Computed values

alpha-quartz SiO2 (space group P3221), S on O's site next to Zr on Si's site, charge 0, atom: O with 1 Si at 1.60 Å and 1 Zr at 1.94 Å, 1.9 Å from the defect
functional: r²SCAN ΔSCF
remark: such values missed their lab check
binding-energy shift of the O 1s photoemission peak from its position in the defect-free material: -1.12 eV
initial-state component of the oxygen 1s XPS chemical shift, referenced to the defect-free host: -0.37 eV
final-state contribution to the O 1s core-level shift relative to the perfect crystal: -0.75 eV

a-In–Ga–Zn–O with cation ratio In:Ga:Zn = 4:1:1, O atom (neighbours In at 2.10 Å (which has 5 O), Zn at 2.15 Å (4 O), In at 2.15 Å (5 O), In at 2.19 Å (6 O); 2.65 Å from the defect) at an O vacancy holding one H (charge +1; as H on metal; the missing O was bonded to 3 In and 1 Ga; nearest metals In at 2.2 Å, In at 2.3 Å, Zn at 2.8 Å, In at 2.8 Å and Ga at 3.3 Å)
functional: HSE06 ΔSCF on r²SCAN geometries
remark: not checked against measurements; a learned potential made the glass; without the cell's charged background, about 0.2 eV higher per unit of positive charge
O 1s BE shift vs. mean O BE of the defect-free film: -0.09 eV

amorphous InGaZnO4 (cooled at 270 K/ps), O atom (neighbours Ga at 1.89 Å (which has 4 O), Ga at 1.97 Å (4 O), In at 2.16 Å (4 O); 2.27 Å from the defect) at an O vacancy (charge +2; the missing O was bonded to 2 In and 1 Ga; nearest metals Ga at 2.1 Å, In at 2.4 Å, In at 2.8 Å, Ga at 3.5 Å and In at 3.8 Å)
functional: LAK ΔSCF on r²SCAN geometries
remark: not checked against measurements; a learned potential made the glass; includes a lasting rearrangement of the glass; without the cell's charged background, about 0.2 eV higher per unit of positive charge
O 1s BE shift vs. mean O BE of the defect-free film: 1.12 eV

diamond cubic Si, H_i–O_i center, charge +1, atom: O with 2 Si at 1.61 to 1.66 Å, part of the defect
functional: r²SCAN ΔSCF
remark: such values missed their lab check; one k-point can split like atoms by about 0.3 eV
O 1s binding energy minus that of interstitial oxygen in charge state 0: 0.78 eV
O 1s initial-state CLS vs. O_i (q = 0): 0.83 eV
core-hole screening contribution to the O 1s binding-energy shift with respect to the oxygen interstitial with charge 0: -0.05 eV

bare, unpassivated (100) TiN, O atom (bonded to H and C, and to Ti of the surface) of intact adsorbed CF3COOH, coverage 0.86 × 10¹⁴ cm⁻²
functional: r²SCAN ΔSCF on r²SCAN+rVV10 geometries
remark: not checked against measurements; at best metastable, as a reacted form is lower
XPS chemical shift of O 1s vs. O bonded to H and C in the free CF3COOH molecule, corrected by adding the adsorbate-free surface's work function: -4.90 eV
initial-state part of the O 1s shift (relative to O bonded to H and C in gaseous CF3COOH, after adding the adsorbate-free surface's work function): -1.82 eV
final-state (screening) part of the O 1s shift (relative to O bonded to H and C in gaseous CF3COOH, after adding the adsorbate-free surface's work function): -3.08 eV

amorphous ternary oxide containing gallium and zinc in a mole ratio of 1 to 2, O atom (neighbours Ga at 1.87 Å (which has 4 O), Zn at 1.97 Å (4 O), Zn at 2.02 Å (4 O), Zn at 2.05 Å (4 O); 3.07 Å from the defect) at an O vacancy holding one H (charge +1; as H on metal; the missing O was bonded to 4 Zn; nearest metals Zn at 1.8 Å, Zn at 2.0 Å, Zn at 2.5 Å, Zn at 3.0 Å and Ga at 3.0 Å)
functional: LAK ΔSCF on r²SCAN geometries
remark: not checked against measurements; a learned potential made the glass; without the cell's charged background, about 0.2 eV higher per unit of positive charge
O 1s BE shift vs. mean O BE of the defect-free film: 0.47 eV

all-amorphous SiO2-on-InGaZnO4 stack, O atom (bonded to 1 H at 0.98 Å, 1 Ga at 1.85 Å and 1 In at 2.29 Å; bonded to the added H; 2.0 Å into the amorphous InGaZnO4 from the interface) at an O vacancy with added H (charge +3; 1.2 Å into the amorphous InGaZnO4 from the interface) in a stack
functional: HSE06 ΔSCF
remark: atoms' shifts narrowly missed their lab check; one small model of the interface; includes a wider rearrangement of the stack; atoms move off their sites; the passivant doesn't stay bonded at the defect
O 1s binding energy shift with respect to the same atom without the defect: 2.20 eV

Mo(110), with half a layer of O in threefold hollows (2×1), O atom (in C2H5O; bonded to C, and to 3 Mo of the surface) of reacted Si(OEt)4 (split into C6H15O3Si (on Mo and O) and C2H5O (on Mo)), coverage 0.89 per nm²
functional: RPBE ΔSCF on r²SCAN+rVV10 geometries
remark: not checked against measurements; other products may be lower
core-level O 1s binding-energy shift (relative to O bonded to C and Si in gaseous Si(OEt)4, after adding the adsorbate-free surface's work function): -0.60 eV

m-HfO2, Ru_Hf, charge -2, atom: O with 3 Hf at 2.11 to 2.20 Å and 1 Ru at 2.34 Å, 2.3 Å from the defect
functional: HSE06 ΔSCF on r²SCAN geometries
remark: such values missed their lab check
O 1s BE shift referenced to the same crystallographic site in the pristine host: -0.96 eV
O 1s XPS chemical shift vs. the mean of all oxygen sites in the defect-free crystal: -0.70 eV

ordered Hf0.5Zr0.5O2 (space group Pc), Va_Zr–H_i center, polar orthorhombic phase, Hf and Zr in alternate (001) planes, charge -1, atom: O with 1 O at 1.49 Å, 1 Zr at 2.14 Å and 2 Hf at 2.22 to 2.80 Å, 2.1 Å from the defect
functional: r²SCAN ΔSCF
remark: such values missed their lab check
O 1s BE shift referenced to the same crystallographic site in the pristine host: 2.01 eV
O 1s XPS chemical shift vs. the mean of all oxygen sites in the defect-free crystal: 1.79 eV
initial-state contribution to the O 1s core-level shift relative to the same site in the perfect crystal: 1.90 eV
final-state term of the O 1s CLS (referenced to the equivalent site in the defect-free bulk): 0.11 eV

TiN(001)/monoclinic HfO2(010)/TiN(001) capacitor, O atom (bonded to 2 Hf at 1.96 to 2.00 Å and 1 Ti at 2.05 Å; 2.9 Å from the defect's centre; 2.0 Å into the monoclinic HfO2(010) from the electrode's outer plane) at O on N's site (in the electrode's outer plane) in a stack
functional: PBEsol ΔSCF on r²SCAN geometries
remark: atoms' shifts narrowly missed their lab check; one small model of the interface; the stack has a lower, rebuilt form
O 1s binding energy shift with respect to the same atom without the defect: 0.08 eV
initial-state term of ΔE_B(O 1s) relative to the same atom in the defect-free model: 0.07 eV
final-state contribution to the O 1s core-level shift relative to the same atom without the defect: 0.01 eV

Ru(0001)-(2×2) with 0.25 ML of O in hcp sites, O atom (bonded to C, and to Ru of the surface; one of 2 alike) of intact adsorbed RuCpEt(CO)2, coverage 0.99 × 10¹⁴ cm⁻²
functional: r²SCAN ΔSCF on r²SCAN+rVV10 geometries
remark: not checked against measurements; at best metastable, as a reacted form is lower
core-level O 1s binding-energy shift (relative to O bonded to C in gaseous RuCpEt(CO)2, after adding the adsorbate-free surface's work function): -2.46 eV
initial-state part of the O 1s shift (relative to O bonded to C in gaseous RuCpEt(CO)2, after adding the adsorbate-free surface's work function): 0.53 eV
final-state (screening) part of the O 1s shift (relative to O bonded to C in gaseous RuCpEt(CO)2, after adding the adsorbate-free surface's work function): -2.99 eV

a-In–Ga–Zn–O with cation ratio In:Ga:Zn = 2:1:3, O atom (neighbours Ga at 1.79 Å (which has 4 O), In at 2.15 Å (6 O), In at 2.16 Å (6 O); 3.67 Å from the defect) at an O vacancy (charge 0; the missing O was bonded to 1 In and 2 Zn; nearest metals In at 1.2 Å, Zn at 2.3 Å, Zn at 2.4 Å, In at 3.0 Å and Zn at 3.1 Å)
functional: HSE06 ΔSCF on r²SCAN geometries
remark: not checked against measurements; a learned potential made the glass; includes a lasting rearrangement of the glass
O 1s BE shift vs. mean O BE of the defect-free film: 0.02 eV